DFT results

We ran r²SCAN shifted to the HSE06 gap on K2BeSi4O10 (space group P21/c, No. 14) and found that its 589 nm refractive index for polarization 3° off the c-axis is 1.53, its index of refraction for b-polarized light (589 nm) is 1.53 and its refractive index at 589 nm nearly normal to the bc plane is 1.54. When Na8OI3Br3 (space group R-3m, No. 166) is calculated with r²SCAN+rVV10, the effective mass of electrons in the (001) plane is 0.40 m_0 and the m_e*[001] is 0.39 m_0. When IrTe6I3 (space group R-3c, No. 167) is calculated with r²SCAN+rVV10, the effective mass of electrons in the (001) plane is 0.46 m_0 and the m_e*[001] is 0.17 m_0. When K6AgF12 (space group R-3, No. 148) is calculated with DFT-r2SCAN, the electron DOS effective mass is 5.9 m_0, the effective density of states for electrons at T = 300 K is 3.6e+20 per cm³, the spacing of the two lowest conduction bands in the spin channel of the CBM is 0.01 eV, the separation between the spin-up and spin-down conduction band minima is 1.08 eV, the hole mass is 30 m_0 and the density-of-states mass m_d* for holes is 16 m_0.